Simulation summary

Task: estimate the HSE06+D3(BJ) result for SnSSe (space group No. 49) (remark: doubtful: it includes the strain energy of another functional's geometry).
Answer: total energy with respect to the Ima2 configuration with 71% unlike-atom pairs 0.017 meV per atom